Computed values

| crystal | space group | case | method | remark | result |
|---|---|---|---|---|---|
| LaP2PdRh | P4/nmm, No. 129 | - | DFT-PBEsol | - | DOS within ~0.2 eV of EF 0.385 states/eV per atom; modulus of rigidity (Hill average) 71.43 GPa; Young's modulus (Voigt–Reuss–Hill average) 186.1 GPa; c11 249.1 GPa; c12 102.6 GPa; c13 114.1 GPa |
| InMgPt(100) surface | I4mm, No. 107 | 12.1 Å film | DFT-r2SCAN | - | DOS within ~0.2 eV of EF 0.265 states/eV per atom |
| AlGe2Pd7 | I4/mmm, No. 139 | - | optPBE-vdW | - | DOS within ~0.2 eV of EF 0.299 states/eV per atom |
| RuV2 | - | film, in (0001) orientation,, about 13 Å thick ({111} on the underlying cubic axes), with Ta for the outermost V | DFT-r2SCAN | - | DOS within ~0.2 eV of EF 0.763 states/eV per atom |
| IrLa3Ni2Zn3(10-10) surface | P-62m, No. 189 | 18.5 Å film | vdW-DF3-opt2 | - | DOS within ~0.2 eV of EF 0.680 states/eV per atom |
| AlIn4Ti5(101) surface | P4/mmm, No. 123 | 8.7 Å film | DFT-HSE06 | - | DOS within ~0.2 eV of EF 0.488 states/eV per atom |
| Mg2GaAl2 | P2/m | (001) surface, 6.9 Å film | DFT-r2SCAN | - | DOS within ~0.2 eV of EF 0.373 states/eV per atom |
| Nb4RhTi4(110) surface | I4/mmm, No. 139 | 13.6 Å film | r²SCAN+D3(BJ) | - | DOS within ~0.2 eV of EF 1.253 states/eV per atom |
| Fe4Mn | Fmmm, No. 69 | - | DFT-r2SCAN | - | DOS within ~0.2 eV of EF 0.794 states/eV per atom; spin polarization P close to the Fermi level -65.72 %; maximum site-projected spin moment 3.541 μB |
| Au3In3Sb(0001) surface | R-3, No. 148 | 11.2 Å film | r²SCAN+D3(BJ)-ATM | doubtful | DOS within ~0.2 eV of EF 0.365 states/eV per atom |
| Fe4PtPd2Ni3 | P4mm | - | DFT-r2SCAN | - | DOS within ~0.2 eV of EF 0.754 states/eV per atom; spin polarization P close to the Fermi level -58.59 %; maximum site-projected spin moment 3.200 μB |
| CuGaLa | P-62m, No. 189 | - | DFT-r2SCAN | - | DOS within ~0.2 eV of EF 0.538 states/eV per atom |
| Al2InTi3(110) surface | P4/mmm, No. 123 | 4.0 Å film | DFT-HSE06 | - | DOS within ~0.2 eV of EF 1.202 states/eV per atom |
| Sc3Zn2Ga | P4/mmm | (110) surface, 4.7 Å film | HSEsol | - | DOS within ~0.2 eV of EF 0.790 states/eV per atom |
| Y2CoAl4Ge2 | - | (001) film, about 10 Å thick (on the ordered crystal's own axes), with Sc for the outermost Y | AM05 | - | DOS within ~0.2 eV of EF 0.593 states/eV per atom |
| CaPd2Sn(001) surface | Pmmn, No. 59 | 10.6 Å film | r²SCAN+D3(BJ) | - | DOS within ~0.2 eV of EF 0.365 states/eV per atom |
| Cu4MnS5(100) surface | I-4, No. 82 | 8.1 Å film | DFT-PBEsol | - | DOS within ~0.2 eV of EF 0.341 states/eV per atom; spin polarization P close to the Fermi level 57.35 %; maximum site-projected spin moment 1.233 μB |
| CuGaPt4 | C2/m, No. 12 | - | optPBE-vdW | - | DOS within ~0.2 eV of EF 0.480 states/eV per atom |
| AsSn3Te2(110) surface | I4/mmm, No. 139 | 12.1 Å film | DFT-HSE06 | doubtful | DOS within ~0.2 eV of EF 0.363 states/eV per atom |
| Bi2Li3Nd | P-3m1, No. 164 | - | DFT-PBEsol | - | DOS within ~0.2 eV of EF 1.439 states/eV per atom; spin polarization P close to the Fermi level 88.68 %; maximum site-projected spin moment 3.319 μB |
| Mg4MnPd5(110) surface | P4/mmm, No. 123 | 4.3 Å film | DFT-PBEsol | not the ground state; doubtful | DOS within ~0.2 eV of EF 0.379 states/eV per atom |
| Fe11Si(010) surface | Cmmm, No. 65 | 11.8 Å film | DFT-PBEsol | - | DOS within ~0.2 eV of EF 1.047 states/eV per atom; spin polarization P close to the Fermi level 0.03 %; maximum site-projected spin moment 2.440 μB |
| MoNb2TaW2 | - | film, in (100) orientation,, about 10 Å thick (on the ordered crystal's own axes), with Al for the outermost Mo | EV93 | - | DOS within ~0.2 eV of EF 0.953 states/eV per atom |
| InLa4Rh(001) surface | C2/c, No. 15 | 11.2 Å film | r²SCAN+SOC | - | DOS within ~0.2 eV of EF 1.056 states/eV per atom |